Calculated properties

Within r2SCAN+rVV10, a Hf_Cd center in sphalerite-type cadmium(II) telluride is found to have a Bader charge of the Hf atom in charge state +2 of 1.83 e.
Within r2SCAN+rVV10, a top Hf atom (originally bonded to 6 F) carrying 1 hfac (the surface has 1 F fewer) on HfF4(-111) (1.78 nm² surface cell) is found to have a Bader partial charge on the hafnium atom of 2.88 e, an overall QTAIM (Bader) charge of the ligands of -0.64 e, an outward movement of the Hf atom of 0.05 Å, a bond length from the Hf atom to its nearest bonded surface atom of 2.10 Å and a remaining surface coordination of the Hf atom, ligands excluded of 4.
A top Hf atom (originally bonded to 6 F) carrying 3 H (the surface has 3 F fewer) on glassy HfOF2 (1.39 nm² surface cell) was studied in r2SCAN+rVV10 (remark: one site of one small amorphous model), where its Bader partial charge on the hafnium atom equals 2.57 e, its overall QTAIM (Bader) charge of the ligands equals -1.64 e, its outward movement of the Hf atom equals -0.20 Å, its bond length from the Hf atom to its nearest bonded surface atom equals 2.12 Å and its remaining surface coordination of the Hf atom, ligands excluded equals 3.